First-principles data

Cr2Ni5Pt (I4/mmm) by GGA-PBEsol => incompressibility 230 GPa
B2Al2NP3 (C2) by PET-OMAD-S (machine-learned potential) => incompressibility 137 GPa
LaIr2Al2B (P4/mmm) by MACE-MPA-0 (machine-learned potential) => incompressibility 132 GPa
TiNb2Sn (Ama2) by SevenNet-0 (machine-learned potential) => incompressibility 152 GPa
Sm2ZnAl (P4/mmm) by GGA-PBEsol => incompressibility 44 GPa
Co2TaSi2 (I4/mmm) by PET-OMat-S (machine-learned potential) => incompressibility 206 GPa
Ta2V3N5 (P-6m2) by GGA-PBEsol => incompressibility 351 GPa
Sr2Ni4SiGe3 (Amm2) by GGA-PBEsol => incompressibility 82 GPa
In2AlNP2 (P3m1) by PET-MAD-S 1.6 (machine-learned potential) => incompressibility 87 GPa
Ta5Rh (C2/m) by GGA-PBEsol => incompressibility 227 GPa
Sc3Au2Zn (P4/mmm) by r²SCAN => incompressibility 102 GPa
ZnIn2Cl4 (C2/m) by DFT-LDA => incompressibility 33 GPa
AuInS2 (R-3m) by PET-OMAD-S (machine-learned potential) => incompressibility 64 GPa
PbB2HfS6 (R-3) by MACE-MPA-0 (machine-learned potential) => incompressibility 56 GPa
KPbSb (P63mc) by GGA-PBEsol => incompressibility 20 GPa
SrPdIn (C2/m) by GGA-PBEsol => incompressibility 52 GPa
TaNbS2 (P-31m) by GGA-PBEsol => incompressibility 209 GPa
Ir6Cu3Mg2Zn (Cmm2) by GGA-PBEsol (remark: doubtful: it relaxed to a cell whose proportions differ from the given one's by over 8%) => incompressibility 182 GPa
TaNb3V2C3 (P3m1) by PET-MAD-S 1.6 (machine-learned potential) => incompressibility 204 GPa
ZnCd3Hg2Se4Te2 (Cm) by Stillinger-Weber (force field) => incompressibility 50 GPa
In2AlP2As (I-4m2) by GGA-PBEsol => incompressibility 69 GPa
Ir2NiGa (P4/mmm) by HSE => incompressibility 279 GPa
MgPdCuSi (F-43m) by MACE-MPA-0 (machine-learned potential) => incompressibility 112 GPa
Cs2SCl6 (Fm-3m) by PET-OMAD-S (machine-learned potential) => incompressibility 12 GPa